Task: estimate the r2SCAN result for B3 O9 Sc1 Sr3 (R-3, No. 148) (temperature: 600 K).
Answer: 50% thermal conductivity accumulation frequency at 100 nm grain size 61 1/cm and 90% thermal conductivity accumulation frequency at 100 nm grain size 311 1/cm

Task: estimate the r2SCAN result for Mg1 Na2 O4 Si1 (Pc, No. 7).
Answer: computed direct gap Eg^dir 4.66 eV

Task: estimate the r2SCAN + SOC result for free holes in anatase HfO₂ (I4₁/amd, No. 141).
Answer: S (600 K, doping 1e+18 cm⁻³) 832 μV K⁻¹, S (600 K, doping 1e+19 cm⁻³) 633 μV K⁻¹, S (600 K, doping 1e+20 cm⁻³) 436 μV K⁻¹ and S (600 K, doping 1e+21 cm⁻³) 247 μV K⁻¹

Q: What does r2SCAN+rVV10 and r2SCAN give for MgCd2Se2S (Cmc21)?
A: The stiffness coefficient c11 is 78.4 GPa, the stiffness coefficient c12 is 48.2 GPa, the stiffness coefficient c13 is 41.2 GPa, the stiffness coefficient c22 is 77.1 GPa, the stiffness coefficient c23 is 40.9 GPa and the stiffness coefficient c33 is 86.2 GPa.

Task: estimate the r2SCAN+U and HSE06 result for BaMn(CO3)F2 (P63/m).
Answer: ion-clamped dielectric constant 2.73, lattice contribution to the static dielectric constant 9.61, RI 1.65, optical birefringence 0.102, normal-incidence reflectance below the band gap 0.061 and electronic polarisability 9.02 Å³ per formula unit

Task: estimate the r2SCAN+rVV10 result for Cl10 K4 O1 Ru2 (I4/mmm, No. 139) (remark: without LO-TO splitting).
Answer: top zone-centre optical mode 955 1/cm

Q: What does HSE06 + SOC give for electrons in Mg2Cd2Te3Se (C2)?
A: The peak thermoelectric power factor per relaxation time at 300 K is 1.6 ×10¹⁰ W/(m K² s), the peak thermoelectric power factor per relaxation time at 600 K is 4.4 ×10¹⁰ W/(m K² s) and the peak thermoelectric power factor per relaxation time at 900 K is 7.8 ×10¹⁰ W/(m K² s).

Q: What does r2SCAN give for Pd₄Se (palladium selenide) (P-42₁c, No. 114) (temperature: 300 K)?
A: The 3rd-order/2nd-order force ratio in percent for thermal displacements with classical statistics is 25, the % of heat-carrying phonon scattering from 4ph processes is 10 and the percentage contribution of tunneling to thermal conductivity is 20.

Q: What does r2SCAN+U give for double perovskite Sr₂ErMoO₆?
A: The shortest Mo–O bond length is 1.93 angstrom, the shortest Er–O bond length is 2.19 angstrom and the shortest Sr–O bond length is 2.51 angstrom.

Task: estimate the HSE06 + SOC result for free holes in Cu1 In3 P2 S2 (P-4m2, No. 115).
Answer: S (900 K, doping 1e+18 cm⁻³) 662 μV K⁻¹, S (900 K, doping 1e+19 cm⁻³) 528 μV K⁻¹, S (900 K, doping 1e+20 cm⁻³) 331 μV K⁻¹ and S (900 K, doping 1e+21 cm⁻³) 143 μV K⁻¹

Task: estimate the r2SCAN result for GdP₅ (gadolinium phosphide) (P2₁/m, No. 11) (temperature: 300 K).
Answer: frequency ω at which the normalized cumulative κL reaches 50% 51 1/cm and frequency ω at which the normalized cumulative κL reaches 90% 131 1/cm

Task: estimate the r2SCAN+rVV10 result for HgCd2Se3 (Cc).
Answer: mean on-site interatomic force constant (IFC) for Hg 68 N/m, mean on-site interatomic force constant (IFC) for Cd 88 N/m and mean on-site interatomic force constant (IFC) for Se 115 N/m

Task: estimate the HSE06 + SOC result for electron carriers in O12 Te1 Y6 (R-3, No. 148).
Answer: peak thermoelectric power factor per relaxation time at 300 K 3.5 ×10¹⁰ W/(m K² s), peak thermoelectric power factor per relaxation time at 600 K 9.1 ×10¹⁰ W/(m K² s) and peak thermoelectric power factor per relaxation time at 900 K 14 ×10¹⁰ W/(m K² s)

Q: What does r2SCAN+rVV10 give for ordered PtSe₀.₅S₁.₅ (C2/m, No. 12)?
A: The root-mean-square displacement of sulfur atoms along a at 298 K is 0.092 angstrom, the u_rms(S) along b at 298 K is 0.076 angstrom and the root-mean-square displacement of sulfur along the c axis at 298 K is 0.080 angstrom.

Task: estimate the r2SCAN result for LaRhGe₂ (lanthanum rhodium germanide) (Cmcm, No. 63).
Answer: a-axis resistivity at 300 K 26 uOhm cm, 300 K resistivity in the b direction 100 uOhm cm and ρc(300 K) 21 uOhm cm

Task: estimate the r2SCAN + SOC result for CsCuS₄ (cesium copper sulfide) (P2₁2₁2₁, No. 19) (remark: The holes are so heavy that they may hop rather than move in bands, which the calculation assumes).
Answer: intrinsic S at T = 900 K (DOS scattering model) -290 μV K⁻¹

Task: estimate the r2SCAN result for Sr₂Zn₂As₃ (strontium zinc arsenide) (C2/m, No. 12).
Answer: mean on-site interatomic force constant (IFC) for Sr 73 N/m, mean on-site interatomic force constant (IFC) for Zn 71 N/m and mean on-site interatomic force constant (IFC) for As 108 N/m

Task: estimate the r2SCAN result for MgGaAlS₄ (magnesium gallium aluminum sulfide) (I-4, No. 82).
Answer: rms vibrational amplitude of magnesium along a single axis at T = 298 K 0.114 angstrom, rms vibrational amplitude of gallium along a single axis at T = 298 K 0.098 angstrom, rms vibrational amplitude of aluminum along a single axis at T = 298 K 0.100 angstrom and rms vibrational amplitude of sulfur along a single axis at T = 298 K 0.104 angstrom

Q: What does HSE06 + SOC give for electron carriers in WGe₂ (tungsten germanide) (I4/mmm, No. 139)?
A: The S (300 K, doping 1e+18 cm⁻³) is -6 μV K⁻¹, the S (300 K, doping 1e+19 cm⁻³) is -7 μV K⁻¹, the S (300 K, doping 1e+20 cm⁻³) is -7 μV K⁻¹ and the S (300 K, doping 1e+21 cm⁻³) is -20 μV K⁻¹.

Q: What does r2SCAN give for Ca₅CuO₆ (calcium copper oxide) (C2/m, No. 12) (remark: has imaginary modes)?
A: The frequency of the most unstable phonon mode is -89 1/cm, the highest lattice vibrational frequency is 568 1/cm and the highest long-wavelength LO phonon frequency ωLO is 568 1/cm.

Task: estimate the r2SCAN + SOC result for Mg2TaN3 (C2/m).
Answer: thermopower S (undoped, best-conducting direction, 900 K) -436 μV K⁻¹, intrinsic S at T = 900 K along the principal axis with the second-largest σ -523 μV K⁻¹ and S (undoped, third-best conducting axis, 900 K) 20 μV K⁻¹

Task: estimate the r2SCAN result for Ba1 C4 O4 (I4/mcm, No. 140) (remark: without LO-TO splitting).
Answer: top zone-centre optical mode 1821 1/cm

Task: estimate the r2SCAN+rVV10 result for Pd₃V₂S₈ (palladium vanadium sulfide) (P-3m1, No. 164).
Answer: average frequency weighted by the Pd partial VDOS 135 1/cm, average frequency weighted by the V partial VDOS 320 1/cm and average frequency weighted by the S partial VDOS 264 1/cm

Task: estimate the r2SCAN result for pyrochlore Nd₂Pt₂O₇.
Answer: highest lattice vibrational frequency 647 1/cm, mean vibrational frequency 355 1/cm, θD (from mean phonon frequency) 681 K, largest phonon band gap 51 1/cm, energy of zero-point lattice vibrations 66.0 meV atom⁻¹ and specific heat capacity at constant volume cV (T = 298 K) 0.265 J/g·K

Q: What does r2SCAN give for Ti2MnPt (P4/mmm)?
A: The temperature coefficient of resistivity at 300 K is 0.36 % per K, the volume resistivity at 77 K is 4.4 uOhm cm, the 300 K resistivity of a 8 nm line along the most conductive of the three axes is 29 uOhm cm, the current-weighted electron mean free path at 300 K is 4.6 nm, the Drude lifetime τD at T = 300 K is 8.5 fs and the Wiedemann–Franz electronic thermal conductivity at 300 K is 28 W/m·K.

Task: estimate the r2SCAN result for TiMnRuSb (titanium manganese ruthenium antimonide) (F-43m, No. 216).
Answer: average longitudinal optical (LO) phonon energy 41 meV

Task: estimate the r2SCAN result for Ca2 N3 P1 (Cmce, No. 64) (temperature: 600 K).
Answer: κL along a 4.9 W/m·K, κ_lat (b axis) 3.2 W/m·K and lattice thermal conductivity along [001] 3.6 W/m·K

Task: estimate the r2SCAN result for C6 F1 Li3 N6 O6 Sr2 (P6₃/m, No. 176) (temperature: 600 K).
Answer: 3rd-order/2nd-order force ratio in percent for thermal displacements with classical statistics 16, % of heat-carrying phonon scattering from 4ph processes 20 and percentage contribution of tunneling to thermal conductivity 45

Q: What does r2SCAN give for Ba(IO3)2 (C2/c)?
A: The ion-clamped dielectric constant is 3.25, the lattice contribution to the static dielectric constant is 6.53, the RI is 1.80, the optical birefringence is 0.165, the normal-incidence reflectance below the band gap is 0.082 and the electronic polarisability is 17.2 Å³ per formula unit.

Q: What does r2SCAN give for Ba1 F5 I1 Pb2 (P4/nmm, No. 129)?
A: The root-mean-square displacement of barium along the c axis at 298 K is 0.110 angstrom, the root mean square atomic displacement (Ba, ⊥ c, 298 K) is 0.125 angstrom, the root-mean-square displacement of lead along the c axis at 298 K is 0.115 angstrom, the root mean square atomic displacement (Pb, ⊥ c, 298 K) is 0.108 angstrom, the root-mean-square displacement of iodine along the c axis at 298 K is 0.152 angstrom and the root mean square atomic displacement (I, ⊥ c, 298 K) is 0.135 angstrom.

Task: estimate the HSE06 + SOC result for free holes in BaPdF₄ (barium palladium fluoride) (I4/mcm, No. 140) (remark: The holes are so heavy that they may hop rather than move in bands, which the calculation assumes).
Answer: S (300 K, doping 1e+18 cm⁻³) 812 μV K⁻¹, S (300 K, doping 1e+19 cm⁻³) 614 μV K⁻¹, S (300 K, doping 1e+20 cm⁻³) 416 μV K⁻¹ and S (300 K, doping 1e+21 cm⁻³) 218 μV K⁻¹

Q: What does HSE06 + SOC give for electrons in Li2TaNbO6 (P4mm)?
A: The S (900 K, doping 1e+18 cm⁻³) is -652 μV K⁻¹, the S (900 K, doping 1e+19 cm⁻³) is -454 μV K⁻¹, the S (900 K, doping 1e+20 cm⁻³) is -256 μV K⁻¹ and the S (900 K, doping 1e+21 cm⁻³) is -74 μV K⁻¹.